Computed values

RPBE//r2SCAN+rVV10 gives the reaction PH2* + H* → PH* + H2(g) (elimination from an adsorbed fragment; the group's H leaves with the other site's H, and its P atom bonds to that site) at neighbouring atoms of two dimers in one row (Si-PH2 and Si-H) on otherwise H-terminated Si(001)-(2×1) (2.36 nm² cell) (remark: not checked against measurements) an E$_{act}$ of 2.28 eV and a reverse activation barrier measured from the adsorbed final state of 0.91 eV.

HSE06-D3(BJ)//r2SCAN+rVV10 with a CCSD(T) cluster correction predicts that the etch step (*CH2)2(*O)SiF + HCl(g) → (*CH2)2SiClF + *OH (HCl breaking the Si-O back bond; CH2 in place of two of the site's O neighbours) on α-cristobalite SiO$_{2}$(101) surface with 4.9 single silanols/nm² (1.63 nm² cell) (remark: r2SCAN+rVV10 missed its lab check on barriers; a higher saddle may lie on the way; the saddle covers only a later part of the step; the saddle covers only part of the step) has an E$_{a}$ (from the adsorbed state) of 2.22 eV, a barrier height relative to the separated reactants of 1.73 eV and a reverse barrier height of 1.19 eV.